First-principles data

With r2SCAN, we obtain for CaFe2As2 [I4/mmm, tetragonal] a B_0 of 62 GPa. With r²SCAN+D4, we obtain for AsSe [Pbcn] a total magnetic moment per atom of 0.00 μ_B/atom. Calculations on the (110) surface of HfVSi [P4/nmm] with r2SCAN yield a work function Φ of 3.96 eV. With HSE06, we obtain for ZrNbN3 [Pnma, orthorhombic] an E_form of -1.25 eV atom⁻¹. Calculations on BaCdS2 [Pnma, orthorhombic] with HSEsol yield a calculated E_g (direct) of 2.80 eV, a ρ_calc of 4.96 g/cc and a formation energy ΔE_cp relative to the most competing phases of 21 meV per atom. Calculations on Pd5HgP [P4/mmm, tetragonal] with r2SCAN yield a shear modulus G of 49 GPa and a modulus of elasticity of 134 GPa. With r2SCAN, we obtain for the (010) surface of BaRhAs2 [Cmcm, orthorhombic] (remark: on the second side of (010), with the saddle 0.59 eV below the gas) an E_a(H2O(g) dissociative adsorption, r2SCAN) of 0.00 eV. With r²SCAN+rVV10, we obtain for Ga4TeSe3 [P6_3mc, hexagonal] a lowest antisite pair formation energy of 2.46 eV. With r2SCAN, we obtain for infinite-layer NdNiO2 a B_0 of 169 GPa. With r2SCAN, we obtain for the (20-21) surface of Hf3GeC2 [P6_3/mmc, hexagonal] a specific surface energy of 2.17 J/m2. Calculations on the (10-14) surface of ilmenite-type ZnTiO3 with r²SCAN+U yield a specific surface energy of 0.92 J/m2. Calculations on AlSiTe3 [P-31m, trigonal] with HSE06 yield a calculated band gap of 1.88 eV. Calculations on CaSbO3 [R3] with HSE06 yield a calculated E_g (direct) of 3.53 eV. With RPBE, we obtain for the (011) surface of Pr3Cu4Sn4 [Immm, orthorhombic] an energy of carbon adsorption with the revised Perdew–Burke–Ernzerhof (RPBE) functional of 3.42 eV. Calculations on Tb4Se3 [R-3m] with r²SCAN+rVV10 yield a ρ_calc of 8.12 g/cc, a formation energy ΔE_cp relative to the most competing phases of 28 meV per atom and a density of states at the Fermi energy of 0.37 per eV per atom. With the study of doping limits (r²SCAN+rVV10, against HSE06's band edges), we obtain for Ba2SeO5 [I4mm, tetragonal] an n-type doping limit below the conduction band minimum of 1.52 eV. With r²SCAN+rVV10, we obtain for K2Ti2O5 [C2/m] a ρ_calc of 3.05 g/cc, a formation energy ΔE_cp relative to the most competing phases of 12 meV per atom and a cohesive energy (E_coh) of 5.83 eV atom⁻¹. With HSE06, we obtain for pyrochlore Sn2Ta2O7 a calculated E_g (direct) of 2.46 eV. Calculations on the (100) surface of Cu2ZnSnTe2Se2 [C2, monoclinic] with r2SCAN yield an IP of 4.84 eV. Calculations on MgFe3Cr8O16 [P-4m2, tetragonal] with HSE06 (remark: the magnetic order is undecided) yield a largest atomic magnetic moment of 3.33 μB, a magnetization of 0.00 T and a magnetic energy difference ΔE = E_other − E_FM (lowest-energy other order) of -41 meV per magnetic atom. Calculations on the (010) surface of Y5Ni6 [Cmmm, orthorhombic] with the study of adsorption in HSE06+D4 (starting from r²SCAN's structures) (remark: on one of two sides that nearly tie) yield an energy change on hydrogen adsorption using the HSE06 hybrid functional with Grimme's D4 dispersion of -0.99 eV, an E_ads of CO (HSE06+D4) of -2.35 eV and a HSE06+D4 adsorption energy difference ΔE_H* − ΔE_CO* of 1.36 eV. With the study of a defect (r²SCAN+rVV10, against HSE06's band edges), we obtain for a Bi dopant on a Sn site in Cd2SnSiAs4 [I-4, tetragonal] a defect formation energy for a midgap Fermi level, minimized over the allowed atomic chemical potentials of 0.88 eV. Calculations on CrTiO3(OH) [Pmc2_1, orthorhombic] with r²SCAN+U yield a total magnetic moment per atom of 0.00 μ_B/atom. Calculations on TiTaAlC [P-3m1, trigonal] with r2SCAN yield an elongation of the equilibrium crystal shape of 1.14, a degree of flatness of the equilibrium particle shape of 1, an area fraction of the dominant facet family in the Wulff shape of 42 %, an area-weighted mean surface energy from the Wulff construction of 2.36 J/m2, a formation energy ΔE_f for a 5 nm crystallite of -0.435 eV atom⁻¹ and a sphericity (Wulff construction) of 0.92.